Simulation summary

With DFT-PBEsol, we obtain for the (010) surface of ZrTi2WN2 [Amm2] (13.8 Å film) a surface energy γ of 2.10 J/m^2.